First-principles data

Q: What does r2SCAN+SOC give for neutral interstitial indium in InZnAu₁₄ (space group P4/mmm) (32-atom cell, from the pure elements) (remark: doubtful: it includes the strain energy of another functional's geometry)?
A: The energy of formation is 2.1 eV.

Task: estimate the HSE06 result for a neutral missing selenium atom (site 6 of 8) in ordered Cd₀.₈₇₅Hg₀.₁₂₅Se (space group P3m1) (48-atom cell, from the pure elements) (remark: doubtful: it includes the strain energy of another functional's geometry).
Answer: energy of formation 3.2 eV

Task: estimate the HSE06 result for a neutral Si-on-Ge antisite in Si5CGe4 (space group I-4) (40-atom cell, from the pure elements) (remark: doubtful: it includes the strain energy of another functional's geometry).
Answer: energy of formation -0.1 eV

Task: estimate the r2SCAN result for a neutral hydrogen interstitial in NiRh (space group I4₁/amd) (36-atom cell, Rh-rich).
Answer: energy of formation 0.2 eV

Task: estimate the OFR2 result for a neutral missing carbon atom (site 3 of 4) in NbHf₆C₇ (space group R3̄m) (42-atom cell, from the pure elements) (remark: doubtful: it includes the strain energy of another functional's geometry).
Answer: energy of formation 1.5 eV

Q: What does MACE-MPA-0 (machine-learned potential) give for neutral antisite copper on the nickel sublattice (next to 6 Cu and 6 Ni) in Cu₄Ni₅ (space group I4/mmm) (27-atom cell, Ni-rich)?
A: The energy of formation is -0.1 eV.

Q: What does SCAN give for a neutral Li interstitial in KNaTeBr6 (space group P312) (27-atom cell, from the pure elements) (remark: doubtful: it includes the strain energy of another functional's geometry)?
A: The energy of formation is -1.5 eV.

Task: estimate the r2SCAN+SOC result for a neutral Ta vacancy (site 1 of 3) in HfTa3N6 (space group P21/m) (40-atom cell, from the pure elements) (remark: doubtful: it includes the strain energy of another functional's geometry).
Answer: energy of formation 6.3 eV

Q: What does r2SCAN+SOC give for a neutral missing niobium atom (site 4 of 4) in Nb₄Ta₄AsP₇ (space group Cm) (32-atom cell, from the pure elements) (remark: doubtful: it includes the strain energy of another functional's geometry)?
A: The energy of formation is 4.7 eV.

Task: estimate the r2SCAN-L result for a neutral C interstitial in HfTi3Al2C2 (space group P3m1) (32-atom cell, from the pure elements) (remark: doubtful: it includes the strain energy of another functional's geometry).
Answer: energy of formation 0.9 eV

Q: What does MS0 give for a neutral Mg vacancy (next to 12 Mg) in Mg14CuAl (space group P-6m2) (48-atom cell, from the pure elements) (remark: doubtful: it includes the strain energy of another functional's geometry)?
A: The energy of formation is 0.8 eV.

Q: What does PET-OMAD-S (machine-learned potential) give for a neutral La vacancy (next to 4 Ge and 3 In) in La2InGe (space group Amm2) (28-atom cell, from the pure elements)?
A: The energy of formation is 2.3 eV.

Q: What does r2SCAN give for a neutral Sb interstitial in YZnSbO (space group P4/nmm) (32-atom cell, from the pure elements)?
A: The energy of formation is 3.3 eV.

Q: What does MACE-MPA-0+D3(BJ) (machine-learned potential) give for neutral interstitial indium in GaIn₃PSb₃ (space group P1) (32-atom cell, from the pure elements)?
A: The energy of formation is 1.4 eV.

Task: estimate the PET-OMAD-S (machine-learned potential) result for neutral interstitial cadmium in Zn₆HgCdSe₈ (space group P4̄2m) (32-atom cell, from the pure elements).
Answer: energy of formation 1.9 eV

Q: What does HSE06 give for a neutral C interstitial in ScPd5Te (space group P4/mmm) (28-atom cell, from the pure elements) (remark: doubtful: it includes the strain energy of another functional's geometry)?
A: The energy of formation is 3.3 eV.